DFT results

Formula & Symmetry & System & Functional & Remark & Result \\
\hline
CrMn2Si & P4/mmm & (110) surface, 7.9 Å film & WC & doubtful & density of electronic states g(E) within roughly 0.2 eV on either side of the Fermi level 0.869 states/eV per atom; spin polarization ratio near the Fermi energy -56.32 %; largest atomic spin magnetic moment 1.752 Bohr magnetons \\
SrCaSi4 & I-4m2 & (100) surface, 4.3 Å film & r2SCAN+SOC & - & density of electronic states g(E) within roughly 0.2 eV on either side of the Fermi level 0.573 states/eV per atom \\
RhSrAs & P213 & (001)-oriented surface, 6.5 Å thick film & mBEEF & - & density of electronic states g(E) within roughly 0.2 eV on either side of the Fermi level 0.585 states/eV per atom \\
TaNiGa & P-62m & (10-10) surface, 5.4 Å film & HSE06 & - & density of electronic states g(E) within roughly 0.2 eV on either side of the Fermi level 0.706 states/eV per atom \\